According to PBEsol, H4NF (P63mc) (at 9 GPa) has a lowest optical phonon frequency at Γ (imaginary shown as negative) of -94.44 cm⁻¹.

At the r2SCAN level, Au₅Ag (Cmmm) (+1% uniaxial strain along [010], other dimensions held) shows a lowest optical phonon frequency at Γ (imaginary shown as negative) of 56.09 cm⁻¹.

At the PBEsol level, YPt₂Cu (I4/mmm) shows a lowest optical phonon frequency at Γ (imaginary shown as negative) of 97.91 cm⁻¹, a ρ_ph(300 K) in the ab plane of 9.856 μΩ-cm, a phonon-limited electrical resistivity ρ_c at 300 K of 9.896 μΩ-cm, a λ_e-ph of 0.191 and an electronic mean free path ℓ at 300 K of 15.87 nm.

At the HSE06 level, TaCo₂B₂ (I4/mmm) (-1.5% biaxial strain in the (110) plane) shows a lowest optical phonon frequency at Γ (imaginary shown as negative) of 156.8 cm⁻¹.

At the MACE-MPA-0 (machine-learned potential) level, ordered ZnS₀.₅Se₀.₅ (I4̄2d) (-1% biaxial strain in the (110) plane) shows a lowest optical phonon frequency at Γ (imaginary shown as negative) of 73.61 cm⁻¹.

According to PBEsol, HfPt₂Au (P4/mmm) (on the lattice of HfPt2Ni) has a lowest optical phonon frequency at Γ (imaginary shown as negative) of 122.9 cm⁻¹.

According to PBEsol, Ba₂LuAuO₆ (Fm3̄m) has a lowest optical phonon frequency at Γ (imaginary shown as negative) of 49.68 cm⁻¹, an average high-frequency dielectric constant of 6.467, a directionally averaged lattice thermal conductivity κ_L at 300 K of 4.723 W/m-K, a κ_l,avg (300 K, no isotope scattering) of 4.734 W/m-K, a directionally averaged long-wavelength refractive index of 2.543 and a birefringence Δn (n_e − n_o) of 0.000.

According to r2SCAN, indium monoarsenide (InAs) (Pa3̄) has a lowest optical phonon frequency at Γ (imaginary shown as negative) of 48.94 cm⁻¹.

At the HSE06 level, TaVNi₆ (Cmmm) shows a lowest optical phonon frequency at Γ (imaginary shown as negative) of 116.5 cm⁻¹.

At the r2SCAN level, Fe₂Ni₃Au (P4/mmm) (remark: doubtful: it relaxed to a cell whose proportions differ from the given one's by over 8%) shows a lowest optical phonon frequency at Γ (imaginary shown as negative) of 77.20 cm⁻¹.

At the PBEsol level, LiCu3SSe (P3m1) (remark: doubtful: two programs disagree under PBEsol) shows a lowest optical phonon frequency at Γ (imaginary shown as negative) of -78.62 cm⁻¹.

According to PBEsol, Au₈Sn (I4/mmm) (on the lattice of Pt8Sn) has a lowest optical phonon frequency at Γ (imaginary shown as negative) of 80.30 cm⁻¹.